Calculated properties

orthorhombic GeSi$_5$ (Pmma); GFN1-xTB (tight binding); m$_e$* 0.35 m₀
Al3Ga3N4Sb2 (Amm2); PBE+D3(BJ); volumetric mass density 5.037 g cm⁻³; average nearest-neighbour interatomic distance 2.060 angstrom; unit cell dimension a 4.107 angstrom; b lattice parameter 3.227 angstrom; unit cell dimension c 29.33 angstrom; Sb-site bond length averaged over the 5 nearest neighbours 2.902 angstrom
orthorhombic HfSi$_2$O$_6$ (C222); HSE06@PBE; calculated band gap 6.8 eV
orthorhombic ordered Ta$_{0.5}$Nb$_{0.5}$N (Amm2), +0.5% uniaxial strain along [100]; DFT (r2SCAN); maximum distance from N to its first-shell neighbors 2.236 angstrom; mean transverse normal strain -0.093 %
rhombohedral Hf$_5$C$_4$N (R$\bar{3}$m); r²SCAN+rVV10; electronic density of states near the Fermi level (within about 0.2 eV) 0.136 states/eV per atom
monoclinic In$_6$P$_5$As (Cm), +1% uniaxial strain along [001]; HSE06@PBE; calculated direct band gap 1.136 eV
tetragonal TlCr$_2$ (I4/mmm), +1% uniaxial strain along [001]; DFT (r2SCAN); atomic volume 15 Å³ per atom
tetragonal PbCl$_2$ (P4$_2$/mnm), on the lattice of CaCl2; DFT (r2SCAN); average nearest-neighbour interatomic distance 2.710 angstrom; Pb-site bond length averaged over the 6 nearest neighbours 2.748 angstrom
α-Ti (P63/mmc); PET-OMAD-S (machine-learned potential); total energy with respect to the body-centered cubic phase -104.9 meV/atom
trigonal ZrGeSi$_2$O$_8$ (P3), at 8 GPa; DFT (PBE); atomic volume 16 Å³ per atom
MgHfO3 (Pnma); DFT (PBEsol); volumetric mass density 7.482 g cm⁻³; average nearest-neighbour interatomic distance 2.045 angstrom; unit cell dimension a 5.449 angstrom; b lattice parameter 7.744 angstrom; unit cell dimension c 5.276 angstrom; Hf-site bond length averaged over the 6 nearest neighbours 2.071 angstrom
ZrTaTi6Si8 (Pmm2); MACE-MPA-0 (machine-learned potential); atomic volume 15 Å³ per atom
tetragonal InLi$_2$Sb (P4/mmm), +2.4% biaxial strain in the (001) plane; DFT (PBEsol) (remark: doubtful: the k-mesh, or the interpolation on it, may be too coarse); unit cell dimension c 6.883 angstrom; volumetric mass density 5.094 g cm⁻³; average nearest-neighbour interatomic distance 2.975 angstrom; shortest Sb–neighbor distance in the first coordination shell 2.968 angstrom; maximum distance from Sb to its first-shell neighbors 2.968 angstrom; strain component in the direction normal to (001) -1.638 %
Mg3ZnO4 (R-3m); rigid-ion Morse (force field); atomic volume 9 Å³ per atom
PdNi3Ge4 (Pm), at 15 GPa; PET-OMat-S (machine-learned potential); atomic volume 13 Å³ per atom
HgZnSeTe (R3m), +1% uniaxial strain along [11-20]; Stillinger-Weber (force field); atomic volume 28 Å³ per atom
monoclinic Pb$_3$SnSe$_3$Te (Pm); rev-vdW-DF2; Pb-site bond length averaged over the 3 nearest neighbours 3.084 angstrom
rhombohedral ordered GeS$_{0.4}$Se$_{0.4}$Te$_{0.2}$ (R$\bar{3}$m); PET-OMat-S (machine-learned potential); Voigt–Reuss–Hill shear modulus 27.25 GPa; isotropic Young's modulus in the Voigt–Reuss–Hill (VRH) scheme 70.17 GPa; elastic stiffness constant C$_{11}$ 85.20 GPa; elastic stiffness constant C$_{12}$ 39.52 GPa; elastic stiffness constant C$_{13}$ 40.95 GPa; elastic stiffness constant C$_{33}$ 82.02 GPa
monoclinic SnSi$_2$O$_6$ (C2); DFT (PBEsol); Sn-site bond length averaged over the 4 nearest neighbours 1.941 angstrom
tetragonal AlRu$_2$Mn (I4/mmm), -1% biaxial strain in the (001) plane; DFT (LDA); electronic density of states near the Fermi level (within about 0.4 eV) 0.494 states/eV per atom; largest single-site spin moment (m$_{max}$) 2.337 μB
CuGaF4 (R-3m); DFT (PBEsol); volumetric mass density 5.347 g cm⁻³; average nearest-neighbour interatomic distance 2.059 angstrom; unit cell dimension a 3.614 angstrom; unit cell dimension c 17.24 angstrom; Ga-site bond length averaged over the 8 nearest neighbours 2.087 angstrom
CaHgSn2 (P4/mmm); LAK (remark: doubtful); Fermi velocity averaged over the Fermi surface 6.875 10⁵ m/s
Sc2InAlO6 (R3), -2% biaxial strain in the (0001) plane; DFT (LDA); m$_e$* 0.47 m₀
WIrO4 (Pmmm), +1% uniaxial strain along [100]; DFT (PBE); unit cell dimension a 3.056 angstrom; b lattice parameter 6.662 angstrom; unit cell dimension c 6.695 angstrom; volumetric mass density 10.72 g cm⁻³; average nearest-neighbour interatomic distance 1.987 angstrom; shortest W–neighbor distance in the first coordination shell 1.949 angstrom